Calculated properties

With r²SCAN, we obtain for ZrAuIn in P6_3mc, no. 186 a formation energy from the elements of -0.54 eV per atom. Calculations on C12H22O4Pb (lead(II) hexanoate) in P-1, no. 2 with r2SCAN+rVV10 yield a formation energy from the elements of -0.39 eV per atom. With r2SCAN+rVV10, we obtain for SrBi3O4I3 in I4mm, no. 107 a formation energy from the elements of -1.49 eV per atom. With r2SCAN+rVV10, we obtain for In(NH3)F3 in Aem2, no. 39 a formation energy from the elements of -1.67 eV per atom. Calculations on Ca2LaAgSe4 in P2/m, no. 10 with r2SCAN+rVV10 yield a formation energy from the elements of -1.86 eV per atom. With r²SCAN, we obtain for Cu3AuAl2 in I4_1/amd, no. 141 a formation energy from the elements of -0.24 eV per atom. With r²SCAN, we obtain for AgZn4Ga5 in C2/m, no. 12 a formation energy from the elements of 0.10 eV per atom. With r2SCAN+U+rVV10, we obtain for Cu2HgI5 in P1, no. 1 a formation energy from the elements of -0.23 eV per atom.